DFT results

## ZrNi$_3$Ge$_2$Si$_2$ (Pm, #6), neutral silicon on the germanium site (6-fold site), relative to the pure elements, supercell of 32 atoms
PET-OMAD-S (machine-learned potential) results
formation energy E$_f$: -0.7 eV

## NaAuI4O12 (P1), Mo substituting for I (site 2 of 4), 1 in 8
GGA-PBEsol results
net μ$_{spin}$ per cell: 1 μB
largest on-site spin moment: 0.399 μB

## (001)-oriented CdAs$_2$ surface (P2$_1$/c, #14), 8.2 Å slab
r²SCAN results
remark: doubtful: the cells may differ in a second way, such as a distortion that only some of them made, so their differences needn't come from the stated change
calculated smallest direct gap: 0.725 eV

## Sc$_2$CrH$_6$ (Fm-3m, #225), manganese substitutional on chromium, substituted fraction x = 1/4
PET-OMat-S (machine-learned potential) results
substitutional energy: -0.5 eV